{"compound": "pristine Si(001)(2×1)", "system": "band of the Ge-Si stretch of SiH2 bonded to C and Ge (mixed with the motion of the slab's own bonds; one mode per cell) at the reacting site after the step SiH3CH3(g) → SiH2CH3* + H* (at the two atoms of one dimer (bare Si and bare Ge)), in-plane cell area of 2.4 nm²", "method": "GGA-PBEsol", "remark": "not checked against measurements; the product may have lower forms; rough, from few k-points", "infrared intensity (per cell, summed over both in-plane directions) [km/mol]": 0.9}
{"compound": "bare α-quartz SiO2(0001), closed by siloxane bridges", "system": "band of the antisymmetric Si-O stretch of O bonded to Hf and two Si (the lower in wavenumber of 2 such; one mode per cell) at the reacting site after the step HfCl4 → HfCl3* + Cl*, in-plane cell area of 1.4 nm²", "method": "GGA-PBEsol", "remark": "not checked against measurements; the product may have lower forms", "infrared intensity (per cell, field normal to the surface) [km/mol]": 9.5}
{"compound": "hydroxylated monoclinic HfO2(-111), with 2.3 terminal OH and 2.3 bridging OH per nm²", "system": "band of the O-H stretch of hydrogen-bonded OH bonded to two Hf (2 modes per cell) at the reacting site before the step O-H* + WF6 → O-WF5* + HF, 1.3 nm² cell", "method": "GGA-PBEsol", "remark": "not checked against measurements; rough, from few k-points", "infrared intensity (per cell, summed over both in-plane directions) [km/mol]": 5000}
{"compound": "β-Si3N4(0001) surface terminated with 6.0 NH2 and 6.0 NH per nm²", "system": "band of the antisymmetric C-H stretch of CH3 bonded to Si (4 modes per cell) at the reacting site after the step N-H* + SiMe3(NMe2) → N-SiMe2(NMe2)* + CH4, in-plane cell area of 1.5 nm²", "method": "r²SCAN+rVV10", "remark": "not checked against measurements; the product may have lower forms", "infrared intensity (per cell, field normal to the surface) [km/mol]": 20}
{"compound": "4H-SiC(0001) slab with one OH adsorbed on every first-layer Si atom", "system": "band of the symmetric C-H stretch of CH3 bonded to Si (3 modes per cell) at the reacting site after the step O-H* + SiMe3(NMe2) → O-SiMe3* + HNMe2, in-plane cell area of 1.0 nm²", "method": "GGA-PBEsol", "remark": "not checked against measurements; an idealized termination; the product may have lower forms; rough, from few k-points", "infrared intensity (per cell, summed over both in-plane directions) [km/mol]": 3.8}
{"compound": "H-terminated Ge(100)-(2×1) (one H per dimer atom)", "system": "band of the bend of GeH bonded to three Ge (8 modes per cell) at the reacting site before the step Ge-H* + Hf(NMe2)4 → Ge-Hf(NMe2)3* + HNMe2, in-plane cell area of 1.3 nm²", "method": "GGA-PBEsol", "remark": "not checked against measurements", "infrared intensity (per cell, field normal to the surface) [km/mol]": 1.0}
{"compound": "H-covered In0.5Ga0.5P(001)-2×2", "system": "band of the antisymmetric P-H stretch of PH2 bonded to P (one mode per cell) at the reacting site after the step PH3(g) + H* → PH2* + H2(g) (at a surface P atom; with one H on each dimer), in-plane cell area of 1.3 nm²", "method": "r²SCAN+rVV10", "remark": "not checked against measurements; the product may have lower forms", "infrared intensity (per cell, field normal to the surface) [km/mol]": 0.3}
{"compound": "OH-terminated α-Al2O3(0001) with 15.3 bridging OH nm⁻²", "system": "band of the Si-O stretch of O bonded to two Al and Si (one mode per cell) at the reacting site after the step O-H* + SiCl4 → O-SiCl3* + HCl, in-plane cell area of 1.4 nm²", "method": "rev-vdW-DF2", "remark": "not checked against measurements; the product may have lower forms", "infrared intensity (per cell, field normal to the surface) [km/mol]": 150}
{"compound": "bare AlN(10-10)", "system": "band of the antisymmetric deformation of CH3 bonded to N (the higher in wavenumber of 2 such; 2 modes per cell) at the reacting site after the step SiMe3(NMe2) → SiMe3* + NMe2*, in-plane cell area of 0.9 nm²", "method": "r²SCAN+rVV10", "remark": "not checked against measurements; the product may have lower forms", "infrared intensity (per cell, field normal to the surface) [km/mol]": 3.0}
{"compound": "Si0.5Ge0.5(100)-(2×1) with the single dangling bond of every dimer atom passivated by H", "system": "band of the bend of GeH bonded to Ge and two Si (2 modes per cell) at the reacting site after the step Si-H* + MoO2Cl2 → Si-MoO2Cl* + HCl, in-plane cell area of 1.2 nm²", "method": "r²SCAN+rVV10", "remark": "not checked against measurements; this method's intensities are noisy on Si and Ge, and weak ones by twofold or more; one random arrangement of the alloy; the product may have lower forms", "infrared intensity (per cell, field normal to the surface) [km/mol]": 0.5}
{"compound": "clean Si0.75Ge0.25(001)-2×1", "system": "band of the antisymmetric deformation of GeH3 bonded to Si (2 modes per cell) at the reacting site after the step GeH4(g) → GeH3* + H* (at the two atoms of one dimer (bare Si and bare Si)), 2.4 nm² cell", "method": "r²SCAN+rVV10", "remark": "not checked against measurements; this method's intensities are noisy on Si and Ge, and weak ones by twofold or more; the product may have lower forms", "infrared intensity (per cell, field normal to the surface) [km/mol]": 1.7}
{"compound": "GaN(10-10), with one NH2 on each top Ga and one H on each top N", "system": "band of the antisymmetric Ga-N stretch of NH bonded to three Ga (mixed with the skeletal bend at NH bonded to three Ga; skeletal bend at Ga bonded to four N; 11 modes per cell), 1.0 nm² cell", "method": "GGA-PBEsol", "remark": "not checked against measurements; less sure, as it couples to atoms that were held; rough, from few k-points", "infrared intensity (per cell, summed over both in-plane directions) [km/mol]": 750}